DFT results

At the DFT-PBE level, Pb3Sn2SeSTe3 (C2) (remark: doubtful: it includes the strain energy of another functional's geometry) shows an energy of mixing from Pb3Sn2Se2Te3 and Pb3Sn2S2Te3 in the Imm2 structure of 0.498 meV/atom.